- cubic FeCo (110)/monoclinic TiS3 (001): r2SCAN+rVV10 minimum interfacial distance 2.11 angstrom, interface dipole (ID) -0.0239 eV